DFT results

| Compound | Symmetry | Functional | max. atomic spin moment m_s [μB] |
|---|---|---|---|
| uranium nitride chloride (UNCl) | P4/nmm | DFT (PBEsol) | 1.548 |